DFT results

1. monoclinic Na₃MoF₆ (space group P2₁/c): r2SCAN+U electrons per atom (filled shells, Mo 4d) 3.9, band centre from the valence band top (filled shells, Mo 4d) -2.41 eV, electrons per atom (filled shells, F 2p) 5.7, band centre from the valence band top (filled shells, F 2p) -4.14 eV
2. Cu13Fe2Ge2S16 (space group P-43m): r2SCAN mean Bader basin volume (Cu) 12.8 Å³, mean Bader basin volume (Fe) 11.8 Å³, mean Bader basin volume (Ge) 13.4 Å³, mean Bader basin volume (S) 22.6 Å³
3. monoclinic LiAcNpO₅ (space group C2/c): r2SCAN+U mean Bader charge (Li) 0.90 e, mean Bader charge (Ac) 2.34 e, mean Bader charge (Np) 2.81 e, mean Bader charge (O) -1.21 e
4. tetragonal Ra₃Tc₂O₇ (space group I4/mmm): r2SCAN distance to the next valence band of its spin 0.00 eV
5. orthorhombic Ba₄AgAu₃ (space group Pmm2): r2SCAN states at the Fermi level 0.74 per eV per atom
6. rhombohedral WCl₆ (tungsten(VI) chloride) (space group R3̄): r2SCAN+rVV10 distance to the next valence band 0.01 eV
7. orthorhombic SnSb (tin antimonide) (space group Cmcm): r2SCAN+rVV10 formation energy 0.01 eV/atom
8. orthorhombic In₂ZrF₁₁ (space group Ibam): r2SCAN mean Bader basin volume (In) 10.8 Å³, mean Bader basin volume (Zr) 9.4 Å³, mean Bader basin volume (F) 14.0 Å³
9. rhombohedral KVF₆ (potassium hexafluorovanadate(V)) (space group R3̄): r2SCAN shifted to the HSE06 gap refractive index at long wavelengths 1.67, electronic permittivity 2.78, refractive index at 589 nm 1.70, birefringence at long wavelengths 0.011, birefringence at 589 nm 0.010, Abbe number 25
10. monoclinic Zr₃NiPd₃As₄ (space group Pm): r2SCAN elastic constant (C11) 183 GPa, elastic constant (C12) 101 GPa, elastic constant (C13) 91.5 GPa, elastic constant (C22) 210 GPa, elastic constant (C23) 109 GPa, elastic constant (C33) 239 GPa
11. orthorhombic ScHf₄In (space group Cmmm): r2SCAN mean Bader basin volume (Sc) 13.2 Å³, mean Bader basin volume (Hf) 22.0 Å³, mean Bader basin volume (In) 32.6 Å³
12. monoclinic Ba₄PdSI₂ (space group P2/m): r2SCAN+rVV10 net spin moment (with spin-orbit coupling) 1.45 μB per formula unit